First-principles data

r²SCANh gives triclinic O6 Po1 Ti2 (P1̄, no. 2) a static k value of 47.9. r²SCAN+U gives RaUO4 (Pbcm) a total magnetic moment per atom of 0.00 μB per atom. DD-r²SCANH with spin-orbit coupling gives monoclinic Cs6 Cu2 Se1 Si2 Te7 (Pm, no. 6) a calculated E_g of 2.92 eV. AMSET without the carriers' screening of phonons (r²SCAN's bands fitted to HSE06's, with spin-orbit coupling) predicts that rhombohedral Au3 Cu3 Se8 Ta2 (R3m, no. 160) (temperature: 600, bands: hse06, carriers: holes, doping: 19) has an AMSET-calculated hole mobility μ_h at 600 K of 39 cm²/(V s), a μ_h (AMSET, 600 K, second-best axis) of 42 cm²/(V s), a ratio of POP to total scattering rate for holes in the pristine crystal at T = 600 K of 90 %, a Fröhlich scattering rate for holes in the pristine material at 600 K of 47.6 per ps, a μ_h (p = 10¹⁹ cm⁻³, 600 K, AMSET) of 24 cm²/(V s) and an AMSET electrical conductivity at 600 K for a hole concentration of 10¹⁹ cm⁻³ of 38 S/cm.